amorphous HfO<sub>2</sub> with a surface OH density of 6.7 nm⁻², N atom (in C12H33HfN4; bonded to H, 2 C and Hf) of reacted Hf(NEtMe)4 (turned into C12H33HfN4 (with H from the slab, on O)), 0.42 nm⁻² coverage by r²SCAN+rVV10 (remark: one small patch, and a learned potential made the glass; other products may be lower) -> internuclear distance of the nitrogen-hydrogen bond 1.02 angstrom, smallest bond length d(N–C) 1.47 angstrom, distance from N to its farthest bonded C neighbor 1.48 angstrom, internuclear distance of the nitrogen-hafnium bond 2.59 angstrom, height h above the top non-H atom of the adsorbate-free slab 0.4 angstrom
zinc blende AlN with Zn on 16.7% of the cation sites and Ge on 16.7% of the cation sites, stress-free, one quasi-random Al32Zn8Ge8N48 cell by r²SCAN+rVV10 (remark: not checked against measurements) -> energy relative to the wurtzite phase -0.8 meV per formula unit
diamond (C), Re substitutional (Re<sub>C</sub>), charge +1, spin 1, about Td symmetry, nucleus: C with 4 C at 1.51 to 1.56 Å, 2.59 Å from the atom with the most spin, mean of 12 alike by r²SCAN on HSE06 geometries (remark: in a test radical the isotropic part was over 25% off the all-electron value) -> ¹³C Fermi contact term a 21.9 MHz, anisotropic ¹³C HFC A<sub>aniso</sub> (A∥ = A<sub>iso</sub> + 2A_aniso) 2.17 MHz
iPrOH adsorbed on bare hexagonal La2O3(0001), molecular adsorption, coverage 0.83 nm⁻² by r²SCAN+rVV10 -> deformation energy of the surface 0.09 eV, adsorbate preparation energy 0.04 eV, interaction energy of the strained adsorbate and surface in the distortion/interaction analysis -1.02 eV, ΔE<sub>c</sub>,nl on adsorption (nonlocal dispersion term) -0.25 eV
(0001)-oriented cobalt with a clean surface, etch step SF6(g) → F (on 3 Co) + SF5 (on 2 Co), where the SF5 is held only through its F, with no bond from its S to the surface (SF6 breaking its S-F bond), cell area 0.84 nm² by r²SCAN+rVV10 (remark: not checked against measurements) -> adsorption energy of the reactant in the initial state, negative when bound -0.28 eV, reaction energy from the separated reactants to the product -2.66 eV
the aqueous cleavage of the Ti-O bond of Ti(OH)3-OTi(OH)3 (a cluster model of TiO2) by acid hydrolysis with H3O⁺, 3 further explicit waters, etchant at 1 mol/L, hydrolysis by ωB97M-V/SMD//B3LYP-D4 (remark: this method missed its lab check; the change with temperature is unreliable; the metal has fewer neighbors than in many solids, so may react far more easily than its film; the metal may hold too few waters; ωB97M-V's barriers on metals are below measured ones; forms with a further bridge, which can be much lower, were left out) -> largest free energy barrier at 80 °C measured from the reactants or any preceding minimum 40.4 kJ/mol, log10 k (Eyring, per bond, k in s⁻¹, 80 °C, 1 M etchant) 6.9, largest free energy barrier at 160 °C measured from the reactants or any preceding minimum 52.9 kJ/mol, log10 k (Eyring, per bond, k in s⁻¹, 160 °C, 1 M etchant) 6.6
(100) ScF<sub>3</sub> at the fivefold site, reaction Sc(NH2)2* + F* → Sc vacancy + ScF(NH2)2(g) at a top Sc atom (originally bonded to 5 F), cell area 1.62 nm² by HSE06-D3(BJ)//r²SCAN+rVV10 (remark: not checked against measurements; includes a rearrangement of the surface; the vacancy's form may be peculiar to r2SCAN+rVV10) -> energy to desorb the etch product 6.20 eV
zinc-blende BN, B vacancy next to a C atom occupying a B lattice site (V<sub>B</sub>–C<sub>B</sub>), charge +1, spin 3/2, about Cs symmetry, nucleus: B with 4 N at 1.52 to 1.59 Å, 4.08 Å from the atom with the most spin, mean of 2 alike by r²SCAN on HSE06 geometries -> net unpaired spin inside the atomic Voronoi polyhedron -0.008 electrons
Ru(0001), with a quarter layer of O in hcp hollows (2×2), N atom (bonded to H and 2 C, and to Ru of the surface; donating an H bond to O) of intact adsorbed HNEt2, coverage 0.99 per nm² by PBEsol ΔSCF on r²SCAN+rVV10 geometries (remark: not checked against measurements) -> core-level N 1s binding-energy shift (relative to N bonded to H and 2 C in gaseous HNEt2, after adding the adsorbate-free surface's work function) 0.11 eV
gaseous CrOCl2, name: dichlorooxochromium by G0W0@ωB97X-D3(BJ)//ωB97X-D3(BJ) (remark: not checked against measurements) -> binding energy of the occupied level numbered 1 from the HOMO, degenerate sets counted once 11.0 eV, binding energy of the occupied level numbered 2 from the HOMO, degenerate sets counted once 11.6 eV, binding energy of the occupied level numbered 3 from the HOMO, degenerate sets counted once 11.9 eV, binding energy of the occupied level numbered 4 from the HOMO, degenerate sets counted once 12.5 eV, binding energy of the occupied level numbered 5 from the HOMO, degenerate sets counted once 12.5 eV, binding energy of the occupied level numbered 6 from the HOMO, degenerate sets counted once 12.6 eV
Ge(111), with one H on each top Ge atom, etch step (*Ge)GeH(OH)2 + H2O(g) → *GeH + GeH(OH)3(g) (H2O breaking the last Ge-Ge back bond), 1.25 nm² cell by HSE06-D3(BJ)//r²SCAN+rVV10 with a ωB97M-V cluster correction (remark: r2SCAN+rVV10 missed its lab check on barriers) -> reaction barrier measured from the adsorbed initial state 1.73 eV, E<sub>TS</sub> (relative to separated reactants) 1.34 eV, reverse activation energy relative to the adsorbed products 1.29 eV
(001)-oriented polar orthorhombic ZrO<sub>2</sub> film (space group Pca2_1) between two short-circuited IrAl(110) electrodes, monodomain ferroelectric 8 cation layers thick, CsCl-phase IrAl strained to be commensurate with it, sharp interfaces, zero of polarization at cubic fluorite by PBEsol on r²SCAN+rVV10 geometries (remark: the same calculation in HSE06 missed its lab check) -> electron barrier Φ<sub>e</sub> at the interface with positive bound polarization charge 1.94 eV
uncovered (111) face of iridium, C atom (in CO; bonded to O, and to Ir of the surface; one of 2 alike) of reacted dicobalt hexacarbonyl tert-butylacetylene (split into C10H9Co2O4 (on Ir), 2 × CO (on Ir) and H (on Ir)), 0.63 nm⁻² coverage by PBEsol ΔSCF on r²SCAN+rVV10 geometries (remark: its lab check passed, but had no case like this; other products may be lower) -> BE(C 1s) relative to the Fermi edge with single-line experimental calibration 286.29 eV
amorphous indium-zinc oxide (2:1 In:Zn), O atom (bonded to 3 In and 1 Zn at 2.04 to 2.23 Å), pristine structure from quench run 7 by HSE06 on r²SCAN geometries (remark: such values missed their lab check; a learned potential made the glass) -> C_Q(¹⁷O) 2.46 MHz
θ-Al<sub>2</sub>O<sub>3</sub> in C2/m, Al vacancy next to a Mg atom occupying an Al lattice site (V<sub>Al</sub>–Mg<sub>Al</sub>), charge -1, spin 3/2, on the Al site with 4 O at a mean 1.77 Å and the Al site with 6 O at a mean 1.93 Å, about Cs symmetry, nucleus: Al with 6 O at 1.85 to 1.95 Å, part of the defect, 3.6 Å from the atom with the most spin by DD-PBE0 on HSE06 geometries (remark: the ground state is unsure; the isotropic part lacks core polarization) -> ²⁷Al Fermi contact coupling A<sub>iso</sub> -3.63 MHz, b(²⁷Al) = (A<sub>∥</sub> − A<sub>iso</sub>)/2 -0.26 MHz
bare Cu<sub>2</sub>O(111) surface, surface Cu atom (bonded to O, and to O of the adsorbate; 0.6 Å below the adsorbate-free surface's top heavy atom) beside intact adsorbed MeOH, 0.81 nm⁻² coverage by PBEsol ΔSCF on r²SCAN+rVV10 geometries (remark: its lab check passed, but had no case like this; another termination may be more stable; the surface is metastable, as it has a lower form; includes a rearrangement of the slab; less sure for a transition metal in a compound) -> ΔE<sub>B</sub>(Cu 2p3/2) relative to the substrate line 0.28 eV
interstitial B near the interface of SiO2 on Si3N4, 1.1 Å into the amorphous Si3N4 from interface 2, bonded to 1 N + 2 O at charge +3, bonded to 1 N + 1 O + 1 Si at charge -1 by HSE06 hybrid DFT (remark: one site in one model; a metastable level; includes a wider rearrangement of the stack; its rebonding leaves an atom further out short of a bond; the defect moves or rebonds away from this site; this method missed its lab check; includes rebonding) -> optical (vertical) transition level ε<sub>opt</sub>(+2→+3) with respect to the valence band maximum of amorphous Si<sub>3</sub>N<sub>4</sub> -0.56 eV, energy gained by relaxing the defect in charge state +3 from the geometry of charge state +2 2.38 eV, ΔQ (+3/+2) 19.3 amu^½ Å
monoclinic HfO2(010) between TiN(001) electrodes, Ti atom (bonded to 5 N at 2.05 to 2.13 Å and 1 O at 2.14 Å; bonded to the added O; 2.1 Å into the electrode from the electrode's outer plane) at interstitial O (2.3 Å into the electrode from the electrode's outer plane) in a stack by r2SCAN meta-GGA (remark: one small model of the interface; the stack has a lower, rebuilt form; includes a wider rearrangement of the stack; atoms move off their sites) -> ground-state QTAIM charge of Ti 1.83 e
the gas-phase oxidative addition NbHCp2 + NH3 → NbH2(NH2)Cp2 by r²SCAN-D4//ωB97X-D3(BJ) (remark: the same calculation in ωB97M-V missed its lab check on transition metals' reaction enthalpies) -> ΔH<sub>rxn</sub> at 298 K -46.4 kJ/mol
Ti substituting for Sc at the coincidence interface of Al<sub>3</sub>Sc(111) with two sheets of graphene, solute substituted into the most open Sc site, one per 0.87 nm², 3:16 surface cells matched, rotation angle 30°, graphene strains 1.8% and 1.8% by r²SCAN+rVV10 (remark: not checked against measurements; an idealized interface, with no sites tried inside the graphene) -> E<sub>seg</sub> vs. substitutional solute in bulk Al<sub>3</sub>Sc (E<sub>seg</sub> < 0: segregation favored) -0.22 eV
lone Fe adatom at a step of Au(100) whose edge runs along a close-packed row by transition-state theory on RPBE with r²SCAN+rVV10's prefactor (remark: the same calculation in r2SCAN+rVV10 missed its lab check on barriers; the prefactor is assumed, and may be tenfold off) -> rate constant k(25 °C) per path for descent of the step by the exchange mechanism 3.2e+10 s⁻¹, rate constant k(100 °C) per path for descent of the step by the exchange mechanism 8.8e+10 s⁻¹
monolayer α-In<sub>2</sub>Se<sub>3</sub>-type In<sub>2</sub>SeTe<sub>2</sub> whose planes run Se, In, Te, In, Te from the bottom, reversed form (fourfold metal above) on the polar form's lattice, polar form being the one with its fourfold metal below by HSE06 on r²SCAN+rVV10 geometries (remark: not checked against measurements) -> E − E<sub>polar</sub> 16.40 meV per 5-atom cell, V(top vacuum) − V(bottom vacuum) 1.382 V
N1 Ta1 in P-62m, bound Ar–vacancy pair, with the vacancy on the Ta site,, most stable Ta vacancy site, Ar with 3 N and 1 Ta neighbors by r2SCAN meta-GGA (remark: rough, from a coarse k-mesh) -> V<sub>rel</sub> 6.0 Å3
Al(C<sub>2</sub>H<sub>5</sub>)F<sub>2</sub>* → AlF<sub>2</sub>* + C<sub>2</sub>H<sub>5</sub>* on D0₂₃ ZrAl<sub>3</sub>(110) (Al-terminated) by optB88-vdW//rev-vdW-DF2 (remark: this method puts whole depositions too far uphill) -> reaction energy with each species adsorbed separately 0.48 eV
NH<sub>3</sub>(a) → NH<sub>2</sub>(a) + H(a) on Rh(211) precovered with 1.7 hexafluoroacetylacetonato ligands/nm², 1.78 nm² cell, hfac: hexafluoroacetylacetonate by rev-vdW-DF2 (remark: this method missed its lab check on clean surfaces' barriers; the layer has a lower arrangement that the search missed; the search may have missed a lower arrangement of the layer; the clean surface's cell may differ in width) -> change in apparent activation energy relative to the clean surface, both measured from the gas phase -0.13 eV
Al3 Hf1 in I4/mmm, unsupported nanowire of diameter 0.94 nm with its axis along [001], made, D0₂₂ structure, 36 atoms per repeat, Al<sub>27</sub>Hf<sub>9</sub> by RPBE on rescaled r²SCAN geometries (remark: partly reconstructed from the ideal cut; a lower structure may have been missed) -> Fermi-level DOS per atom 0.548 states/(eV atom)
saddle point for the gas-phase W(CH<sub>3</sub>O)F<sub>5</sub> + CH<sub>3</sub>OH → W(CH<sub>3</sub>O)<sub>2</sub>F<sub>4</sub> + HF protonolysis reaction, reaction path with 2S+1 = 1 by ωB97X-D3(BJ) -> r_H–F (forming bond) 1.05 angstrom, MBO of the forming H–F bond 0.65
HfO<sub>2</sub> (polar orthorhombic Pca2₁) doped with Sr on 3.12% of the cation sublattice and charge-balanced by vacancies on 1.56% of O sites, Hf<sub>31</sub>SrO<sub>63</sub> SQS supercell, one configuration, matched to the polar phase's (001) plane at +2% biaxial strain, own lowest-energy orientation by DFT-LDA (remark: not checked against measurements) -> total energy relative to the ferroelectric orthorhombic (Pca2_1) film -15.0 meV per formula unit
gas-phase oxidative addition of HBr to Rh(CH<sub>2</sub>CHCH<sub>2</sub>)(CO)<sub>2</sub> to form RhH(CH<sub>2</sub>CHCH<sub>2</sub>)Br(CO)<sub>2</sub> by r²SCAN-D4//ωB97X-D3(BJ) (remark: the same calculation in ωB97M-V missed its lab check on transition metals' reaction enthalpies; the path may end in a higher isomer of the product) -> ΔH<sub>rxn</sub> at 298 K -51.3 kJ/mol
wet-etch step in which HCl in water breaks the In-N bond of the InN cluster model In(NH<sub>2</sub>)<sub>2</sub>(NH<sub>3</sub>)-NHIn(NH<sub>2</sub>)<sub>2</sub>(NH<sub>3</sub>), 3 additional explicit water molecules, 1 M preassociated etchant, incoming ligand binds to the metal first by r²SCAN-D4/SMD//B3LYP-D4 (remark: this method missed its lab check; the metal has fewer neighbors than in many solids, so may react far more easily than its film; the metal may hold too few waters; ωB97M-V's barriers on metals are below measured ones; forms with a further bridge, which can be much lower, were left out) -> largest free energy barrier at 25 °C measured from the reactants or any preceding minimum 60.1 kJ/mol, decadic logarithm of the Eyring–Polanyi rate per bond in s⁻¹ at 25 °C with the pre-formed etchant complex at 1 mol dm⁻³ 2.3
bare TiN(100) surface, surface Ti atom (bonded to 5 N, and to Br of the adsorbate; level with the adsorbate-free surface's top heavy atom; one of 4 alike) beside intact adsorbed SiBr4, 0.86 nm⁻² coverage by r²SCAN ΔSCF on r²SCAN+rVV10 geometries (remark: its lab check passed, but had no case like this; partly dissociated, with a bond stretched by over 18%; at best metastable, as a reacted form is lower) -> ΔE<sub>B</sub>(Ti 2p3/2) relative to the substrate line 0.20 eV, initial-state component of the Ti 2p3/2 binding energy shift with respect to the substrate line 0.28 eV, final-state term of ΔE<sub>B</sub>(Ti 2p3/2) relative to the substrate peak -0.08 eV
gas-phase protolysis Ir(cod)Cp + HI → Ir(cod)I + CpH, cod: 1,5-cyclooctadiene by PW6B95-D3(BJ)//ωB97X-D3(BJ) (remark: the same calculation in ωB97M-V missed its lab check on transition metals' reaction enthalpies) -> ΔH<sub>rxn</sub> at 298 K 74.5 kJ/mol